Q: What does HSE06 give for a rhombohedral NaAcPo₂(11-20) slab (R-3m, no. 166) (9.6 Å thick)?
A: The E_vac − E_CBM is 2.79 eV.

Task: estimate the PBEsol result for monoclinic CrPd₃Au (C2/c, no. 15) (remark: not the ground state).
Answer: length of lattice vector a 4.761 Å, lattice parameter b 13.83 Å, c-axis length 4.753 Å, D_calc 12.72 g/cc, ⟨dNN⟩ 2.732 Å and lattice angle β of the conventional cell 108.5 deg

Q: What does PBEsol give for calcium-site strontium (Sr_Ca) in tetragonal CaMgLa₂ (P4/mmm, no. 123) (substituted fraction x = 1/8)?
A: The substitution energy is 0.23 eV.

Q: What does SevenNet-l3i5 (machine-learned potential) give for rhombohedral Ga₄Al₂N₃As₃ (R3, no. 146)?
A: The formation enthalpy is -0.28 eV/atom.

Q: What does r2SCAN give for an orthorhombic CrFe₂Rh₃(010) slab (Cmmm, no. 65) (16.8 Å thick) (remark: doubtful: it includes the strain energy of another functional's geometry)?
A: The surface formation energy is 1.81 J/m2.

Q: What does r2SCAN+rVV10 give for monoclinic Mn₂FePtNiPd₇ (Cm, no. 8)?
A: The electronic DOS in a window of about ±0.4 eV centered on the Fermi energy is 0.613 states/eV per atom, the spin polarization near the Fermi level is -34.31 % and the largest on-site spin moment is 4.169 Bohr magnetons.

Task: estimate the HSE06 result for a neutral O interstitial in YSc2InN4 (Cmmm) (32-atom cell, from the pure elements) (remark: doubtful: it includes the strain energy of another functional's geometry).
Answer: defect formation enthalpy ΔHf 0.10 eV

Q: What does AM05 give for a neutral rubidium vacancy (V_Rb) in trigonal CsRbCdHgSb₂ (P3m1, no. 156) (24-atom simulation cell, with respect to the elemental phases) (remark: doubtful: it includes the strain energy of another functional's geometry)?
A: The defect formation enthalpy ΔHf is 2.03 eV.

Q: What does PBEsol give for KAg3ZrSe4 (P-43m)?
A: The Hill-averaged Poisson ratio is 0.455.

Q: What does HSE06 give for a cubic ZrCu₂Ga(110) slab (Fm-3m, no. 225) (6.5 Å thick)?
A: The electronic DOS in a window of about ±0.2 eV centered on the Fermi energy is 0.407 states/eV per atom.

Task: estimate the PET-OMat-S (machine-learned potential) result for hexagonal LiY₃ (P6₃/mmc, no. 194).
Answer: formation enthalpy 0.18 eV/atom

Task: estimate the LAK result for a rhombohedral FrCrSe₂(11-20) slab (R-3m, no. 166) (7.7 Å thick).
Answer: VBM depth below vacuum 3.34 eV

Q: What does PBEsol give for a cubic Ca₂AgIn(110) slab (Fm-3m, no. 225) (7.9 Å thick)?
A: The computed energy gap is 0.00 eV.

Task: estimate the rMS-RPBEl result for a hexagonal Mg₂RuIn(0001) slab (P6₃/mmc, no. 194) (4.2 Å thick).
Answer: computed energy gap 0.00 eV

Task: estimate the r2SCAN result for Ca2LaInSe2S2 (P2/m).
Answer: G_VRH 24.76 GPa, Young's modulus (Voigt–Reuss–Hill average) 63.53 GPa, formation energy referenced to the P2/m phases of Ca₂LaInSe₄ and Ca₂LaInS₄ 7.902 meV atom⁻¹, Hill-averaged Poisson ratio 0.283, longitudinal acoustic velocity (polycrystalline average) 4.383 km s⁻¹ and S-wave velocity of the polycrystalline material 2.412 km s⁻¹

Task: estimate the DD-r2SCANH result for aluminum-site magnesium (Mg_Al) (site 2 of 3) in orthorhombic InAl₆N₇ (Imm2, no. 44) (16.7% Mg-doped).
Answer: computed largest gap near EF 2.707 eV and computed HOMO-LUMO gap 0.000 eV

Q: What does EAM (force field) give for tetragonal Pd₂Ag₂Al (I4/mmm, no. 139) (remark: doubtful: it relaxed to a cell whose proportions differ from the given one's by over 8%)?
A: The G_VRH is 39.54 GPa, the Young's modulus (Voigt–Reuss–Hill average) is 107.4 GPa, the stiffness matrix element C11 is 201.4 GPa, the stiffness matrix element C12 is 80.37 GPa, the stiffness matrix element C13 is 106.6 GPa and the stiffness matrix element C33 is 146.8 GPa.

Task: estimate the r2SCAN result for platinum-site calcium (Ca_Pt) in Cu3Au-type PtNi₃ (substituted fraction x = 1/8).
Answer: electronic DOS in a window of about ±0.4 eV centered on the Fermi energy 1.034 states/eV per atom, spin polarization near the Fermi level -67.11 %, total spin magnetic moment of the cell 19.65 Bohr magnetons and largest on-site spin moment 0.786 Bohr magnetons

Task: estimate the PBEsol result for a tetragonal PoGa₂Se₄(101) slab (I4/m, no. 87) (9.7 Å thick).
Answer: E_vac − E_CBM 4.14 eV

Q: What does HSE06 give for TiRh2Al3 (P4/mmm)?
A: The computed energy gap is 0.00 eV.

Q: What does HSE12s give for an orthorhombic Fe₄PtNi(110) slab (Pmmm, no. 47) (8.3 Å thick)?
A: The magnetic moment is 2.37 μB/atom.

Task: estimate the r2SCAN result for As substituting for Te in Ra2TeF2 (I4/mmm) (1 in 5) (remark: doubtful).
Answer: largest on-site spin moment 0.679 Bohr magnetons

Task: estimate the r2SCAN result for hexagonal AlB₂ (P6/mmm, no. 191).
Answer: electronic DOS in a window of about ±0.2 eV centered on the Fermi energy 0.116 states/eV per atom

Q: What does PBEsol give for a hexagonal LuIrSn(10-10) slab (P-62m, no. 189) (6.4 Å thick)?
A: The surface formation energy is 1.64 J/m2.